Computed values

When N on P's site next to a vacancy of Ga in zinc-blende GaP (F-43m) (charge -2, spin 1/2, about C1 symmetry, nucleus: Ga with 4 P at 2.34 to 2.38 Å, 2.34 Å from the atom with the most spin) is calculated with r2SCAN on HSE06 geometries, the Voronoi atomic spin population ρ is 0.004 electrons.

When Ca on Al's site in InAl7N8 (Cm) (an ordered alloy, on the 2a site with 4 N neighbours at a mean 1.91 Å) is calculated with DD-RSH-CAM (remark: a further charge may be stable; this method missed its lab check), the most positive stable charge state is 1 e.

We ran r²SCAN on Cl at an interstitial site (Clᵢ) in zircon (ZrSiO₄) and found that its Bader charge on Cl for defect charge state q = +4 is 1.45 e, its Bader charge on Cl for defect charge state q = +3 is 0.95 e, its Bader charge on Cl for defect charge state q = +1 is 0.05 e, its Bader charge on Cl for defect charge state q = -1 is -0.72 e and its Bader charge on Cl for defect charge state q = -2 is -0.85 e.

When the etch step *Mg + *OH + HF(g) → *Mg-F + H2O(g) (HF turning OH into H2O) on hydroxylated MgO(111) with 13.1 bridging OH per nm² (0.91 nm² surface cell) is calculated with r2SCAN+rVV10 (remark: not checked against measurements; the saddle may be that of another motion), the activation energy from the adsorbed state is 1.28 eV, the saddle-point energy relative to the separated-reactant asymptote is 0.39 eV and the reverse activation energy relative to the adsorbed products is 1.95 eV.

We ran ωB97M-V/SMD//B3LYP-D4 on the Sn–O scission reaction between H₃PO₄ and a water-solvated tin silicate cluster (SnF₃-OSi(OH)₃) (3 additional explicit waters, etchant concentration 1 mol/L, via initial coordination of the entering group to the metal) (remark: this method missed its lab check; the metal has fewer neighbors than in many solids, so may react far more easily than its film; the metal may hold too few waters; ωB97M-V's barriers on metals are below measured ones; forms with a further bridge, which can be much lower, were left out) and found that its contribution of the gas-phase electronic energy to Δ‡G at T = 25 °C is 33.9 kJ mol⁻¹, its continuum solvation contribution to ΔG‡ at 25 °C is 18.8 kJ mol⁻¹, its zero-point vibrational energy (ZPVE) contribution to the Gibbs energy of activation at 25 °C is 2.2 kJ mol⁻¹, its finite-temperature enthalpy correction to the Gibbs free energy barrier (without ZPVE) at 25 °C is -1.8 kJ mol⁻¹ and its −TΔS‡ at 25 °C is 5.1 kJ mol⁻¹.

We ran r2SCAN+rVV10 on the band of the symmetric N-H stretch of NH2 bonded to Si (one mode per cell) at the reacting site after the step N-H* + Hf(NEtMe)4 → N-Hf(NEtMe)3* + HNEtMe on β-Si₃N₄(0001) with NH₂ and NH coverages of 6.0 and 6.0 nm⁻² (cell area 1.5 nm²) (remark: the product may have lower forms) and found that its average length of the bonds undergoing the stretching vibration is 1.013 Å and its Cartesian harmonic force constant k coupling the two atoms along their bond is 41.2 eV/Å².

When one He atom in Si₄₄O₆₆ model of amorphous SiOₓ with x = 1.5 (at one cell's bottleneck, in a ring of 7 Si and 5 O atoms, centred 2.28 Å from the nearest atom of the undisturbed glass, closest contact He to O 2.38 Å) is calculated with rev-vdW-DF2 on r2SCAN+rVV10 geometries (remark: not checked against measurements; the glass is a bond-switching model), the gas permeation barrier, taken as the maximum insertion energy along the easiest path through the glass with respect to the free gas is 0.21 eV and the Ea for diffusion (highest transition state on the easiest route through the glass vs. the most stable site) is 0.27 eV.

When an O atom (bonded to 1 In, 1 Ga and 1 Zn; 2.73 Å from the defect) at an O vacancy holding two H (charge +2; as one H on metal and a hydroxyl; the missing O was bonded to 2 In and 2 Zn; nearest metals In at 2.1 Å, In at 2.1 Å, Zn at 2.2 Å, Zn at 2.5 Å and Ga at 3.4 Å) in amorphous InGaZnO₄ quenched at 3 K/ps is calculated with HSE06 on r2SCAN geometries (remark: such values missed their lab check; a learned potential made the glass), the ¹⁷O C_Q is 4.91 MHz.

When the Mn monomer at an A step (square microfacet) on Ru(0001) is calculated with transition-state theory on r2SCAN+rVV10 with PBEsol's prefactor (remark: this method missed its lab check on barriers; the slab's magnetism may be an artefact; only a scale, as the barrier is under 3 kT), the intralayer hop rate per path on the terrace, 250 °C is 1.4e+11 s⁻¹ and the intralayer hop rate per path on the terrace, 400 °C is 2.7e+11 s⁻¹.

When perovskite CaTiO₃ with 2 substitutional Er_Ti and 1 V_O in 8 formula units (lowest-energy config. found, stress σ = 0, s.g. P1) is calculated with r2SCAN+rVV10 (remark: not checked against measurements), the average Ca–ligand bond length is 2.441 Å, the shortest bond distance involving calcium is 2.237 Å, the effective number of neighbours coordinating calcium is 6.7, the largest deviation of Ca from its ideal lattice site is 0.45 Å, the average Ti–ligand bond length is 1.913 Å and the shortest bond distance involving titanium is 1.829 Å.

When In migration by the interstitial mechanism in wurtzite BeO (P63mc) (path: the lowest for long-range travel, charge +1) is calculated with GGA-PBEsol (remark: a rival form or path lies close; not checked against measurements), the lowest principal component of the activation elastic dipole tensor, transition state minus the orientation average of the ground state (positive if the crystal expands) is -2.5 eV, the intermediate principal component of the activation elastic dipole, saddle point minus orientation-averaged ground state (positive if it expands the crystal) is 2.2 eV and the largest eigenvalue of ΔPij = Pij(saddle) − ⟨Pij(ground state)⟩ averaged over orientations (positive for lattice expansion) is 16.1 eV.

When an In atom (bonded to 5 O at 2.07 to 2.33 Å) in amorphous oxide of In and Zn in the atomic ratio 5:1 (no defects, quench #7) is calculated with r²SCAN (remark: such values missed their lab check, which had only other elements; a learned potential made the glass), the ¹¹⁵In C_Q is 163 MHz and the EFG tensor asymmetry is 0.36.

We ran RPBE//rev-vdW-DF2 on the surface reaction AlCl₃F* → AlCl₃* + F* over Al-terminated Al₃Ta(110) with a preadsorbed F density of 8.6 per nm² (surface cell area 1.4 nm²) (remark: the surface itself rearranges; an adsorbed state may be short-lived; only an estimate, as no saddle converged) and found that its reaction barrier measured from the adsorbed reactant is 1.81 eV.

We ran rev-vdW-DF2//r2SCAN+rVV10 on the reaction HfH2* + 2 F* → HfH2F2(g) at the added Hf atom (originally bonded to 6 F) on HfF₄(100) + 1 HfF₄ unit (1.52 nm² surface cell) (remark: not checked against measurements) and found that its desorption energy (E_des) of the etch product is 1.69 eV.

We ran HISS on a vacant O site near the interface of SiO₂ on the (001) surface of Si₀.₇₅Ge₀.₂₅ strained to Si (5.7 Å into the amorphous SiO2 from interface 1, total charge 0, reaction: Si-Si + HCl → Si-Cl + H-Si) (remark: one path at one site in one model; an end point may not be fully relaxed; may include a change elsewhere in the stack; the reactants have a lower arrangement; not checked against measurements) and found that its energy change from the isolated neutral site and gaseous HCl to the initial state is 0.25 eV.

We ran PBE0-D3(BJ)//ωB97X-D3(BJ) on the gas-phase dissociative electron attachment e⁻ + MoCl(NCMe)2 → MoCl(NCMe)⁻ (rearranged) + MeCN (NCMe: acetonitrile) (remark: not checked against measurements) and found that its thermochemical onset at 0 K is 0.45 eV.

We ran r²SCAN on Y migration by the vacancy mechanism in WC (P-6m2) (on W's site, paired with a vacancy of W, rich limits set by the pure elements or spontaneous vacancies, ignoring other compounds) (remark: this method missed its lab check; may not be converged with the cell's size; diffusion in real samples may be far faster) and found that its activation energy of diffusion with equilibrium vacancies, W-rich is 9.30 eV and its activation energy of diffusion with equilibrium vacancies, C-rich is 8.83 eV.

When Zn on Ni's site in Ni2Al3 (P-3m1) is calculated with r²SCAN, the Bader charge on Zn is -1.51 e, the Zn magnetic moment is 0 μB, the trace of the relaxation volume tensor is 5.6 Å3, the nearest Zn–Al separation is 2.50 Å and the nearest Zn–Ni separation is 2.68 Å.

We ran HSE06 on r2SCAN+rVV10 geometries on Pca2₁ ZrO₂ with Sr on 6.25% and Nb on 12.5% of the cation sites (zero external stress, single Zr₂₆Nb₄Sr₂O₆₄ SQS cell, concerted ferroelectric switching by O migration across the cation layers via Pbcm) and found that its computed VBM–CBM gap (at the transition state) is 4.09 eV.

When a surface Ti atom (bonded to 3 N, and to F of the adsorbate; 0.7 Å above the adsorbate-free surface's top heavy atom) beside reacted NF3 (split into F2HN (with H from the slab, with no bond to the surface) and F (on Ti)) on TiN(111), with a full layer of NH in the places of the next N (coverage 1.08 per nm²) is calculated with PBEsol ΔSCF on r2SCAN+rVV10 geometries (remark: its lab check passed, but had no case like this; an idealized termination; other products may be lower), the titanium 2p3/2 core-electron binding energy shift (ΔCEBE) from the same level in the substrate is 0.79 eV.

When a supported Bi_4 cluster on bare RuO₂(110) (not reacted with the substrate) is calculated with GGA-PBEsol (remark: the same calculation in r2SCAN+rVV10 missed its lab check; the slab's magnetism may be an artefact), the energy change on going from the flat-lying to the heaped or upright form is 0.52 eV.

We ran r²SCAN on rock salt Al0.67Sc0.33N with P on 2.08% of the anion sites (stress-free, one quasi-random Al32Sc16PN47 cell) (remark: the same calculation in r2SCAN+rVV10 missed its lab check) and found that its energy relative to the wurtzite-type (B4) structure is 194.7 meV per formula unit.

When the reaction Ni(CH3N(CH2)CH2CH(CH3)O)(dmap)* → Ni(dmap)* + CH3N(CH2)CH2CH(CH3)O* on Ni(111) (dmap: 1-dimethylamino-2-propoxide) is calculated with harmonic transition-state theory on r2SCAN+rVV10//rev-vdW-DF2 (remark: the same calculation in rev-vdW-DF2 missed its lab check on barriers; the barrier may be too low, as DFT didn't follow the whole path), the log10 of the reverse rate constant in s⁻¹ at 300 °C, per site at unit coverages is 6.8.

We ran HSE on Li at an interstitial site (Liᵢ) in rhombohedral YOF (chemical potentials referenced to the elemental phases) (remark: a lower state may be missing; not checked against measurements) and found that its midgap formation energy is -0.45 eV, its stable charge state q at midgap EF is 1 e and its E_form at the VBM (q = +1) is -3.77 eV.